Computed values

When CaMgPH (#166) (biaxially strained by +2% in the (11-20) plane) is calculated with HSE03, the softest optical mode frequency at q = 0 (negative if unstable) is 113.0 cm⁻¹. We ran PBEsol on MgLaY (#63) and found that its softest optical mode frequency at q = 0 (negative if unstable) is 74.21 cm⁻¹, its e-ph coupling constant is 0.790 and its electron mean free path at room temperature is 2.206 nm.